DFT results

RuCl₄* dissociation to RuCl₃* + Cl* on H/Ru(0001) with 11.8 H atoms/nm², 1.02 nm² cell / harmonic transition-state theory on RPBE//rev-vdW-DF2 (remark: may be too fast, as any rise to the separated fragments isn't counted) / log10 k_fwd (s⁻¹) at 200 °C: 12.0 / log10 k_fwd (s⁻¹) at 300 °C: 12.2 / log10 k_fwd (s⁻¹) at 400 °C: 12.3 / common logarithm of the reaction probability per surface collision from the gas phase at 300 °C, layer blocking not included: 0.0
migration of the cyclo[CCHCHCHCH] ligand from Ir(cyclo[CCHCHCHCH])(cod)* onto the Ir(211) surface, leaving Ir(cod)*, cod: 1,5-cyclooctadiene / harmonic transition-state theory on r2SCAN+rVV10//rev-vdW-DF2 (remark: the same calculation in rev-vdW-DF2 missed its lab check on barriers; an adsorbate's ring lies on the surface, and has nearly left its metal; no saddle, and the path may rise further) / log10 k_fwd (s⁻¹) at 200 °C: 7.7 / log10 k_fwd (s⁻¹) at 300 °C: 8.6 / log10 k_fwd (s⁻¹) at 400 °C: 9.2
surface reaction H₂(ads) + I(ads) → HI(ads) + H(ads) on Mo(321) bearing 6.3 preadsorbed I per nm², 1.11 nm² cell / harmonic transition-state theory on rev-vdW-DF2 (remark: this method missed its lab check on clean surfaces' barriers; an adsorbed state may be short-lived; only an estimate, as no saddle converged) / log10 of the forward rate coefficient in s⁻¹ per surface site at 200 °C, for unit coverages of the reactants: -6.9 / log10 of the forward rate coefficient in s⁻¹ per surface site at 300 °C, for unit coverages of the reactants: -4.2 / log10 of the forward rate coefficient in s⁻¹ per surface site at 400 °C, for unit coverages of the reactants: -2.3 / log10 of the backward rate constant in site⁻¹ s⁻¹ at 300 °C and unit coverages: 5.1
reaction Al(CH3)2Cl* → Al(CH3)Cl* + CH3* on Al/Ni-terminated NiAl(110) precovered with 3.0 Me-amd per nm², 1.64 nm² cell, Me-amd: N,N'-dimethylacetamidinate / harmonic transition-state theory on optB88-vdW//rev-vdW-DF2 (remark: the same calculation in rev-vdW-DF2 missed its lab check on clean surfaces' barriers; may be too fast, as any rise to the separated fragments isn't counted) / log10 k_fwd (s⁻¹) at 200 °C: 0.9 / log10 k_fwd (s⁻¹) at 300 °C: 2.5 / log10 k_fwd (s⁻¹) at 400 °C: 3.7